DFT results

We ran r2SCAN on HSE06 geometries on an O vacancy defect in cubic yttrium(III) oxide (charge +1, spin 1/2, about C1 symmetry, nucleus: Y with 5 O at 2.21 to 2.31 Å, with the most spin) (remark: hardly checked against measurements for such a metal; the orbital term is left out, and may be large; the isotropic part lacks core polarization) and found that its ⁸⁹Y isotropic hyperfine coupling constant is -64.9 MHz and its anisotropic ⁸⁹Y hyperfine parameter b (A∥ = a + 2b) is -7.03 MHz.